According to r²SCAN + transition-state theory, hydrogen interstitial in low-density a-InGaZnO4 with a density of 4.75 g cm⁻³ (average over samples) (remark: a learned potential made the glass; the activation energy is too high, to judge by measurements) has a log₁₀(D / cm² s⁻¹) in charge state +1 at 100 °C of -19.6, a log₁₀(D / cm² s⁻¹) in charge state +1 at 200 °C of -15.8, a log₁₀(D / cm² s⁻¹) in charge state +1 at 300 °C of -13.4 and a log₁₀(D / cm² s⁻¹) in charge state +1 at 400 °C of -11.6. According to HSE06 + transition-state theory with r²SCAN prefactors, amorphous indium tin zinc oxide (In:Sn:Zn = 1:1:1 in atomic ratio) with interstitial hydrogen (S4 (150-atom structural model)) (remark: a learned potential made the glass; the activation energy is too high, to judge by measurements on In-Ga-Zn oxides) has a log₁₀(D / cm² s⁻¹) in charge state +1 at 100 °C of -18.9, a log₁₀(D / cm² s⁻¹) in charge state +1 at 200 °C of -15.1, a log₁₀(D / cm² s⁻¹) in charge state +1 at 300 °C of -12.7 and a log₁₀(D / cm² s⁻¹) in charge state +1 at 400 °C of -10.9.